Within rev-vdW-DF2, the elementary step CHCCHCHCO* + * → CHCHCCH* + CO* on Pt(111) is found to have a breaking C–C bond length in the transition state of 1.94 angstrom, a transition-state imaginary-mode wavenumber with immobile slab atoms, sign dropped of 501 cm⁻¹, a q$_{ads}$(TS), net Bader charge of -0.18 e and a ZPE difference between transition state and initial state of -0.08 eV.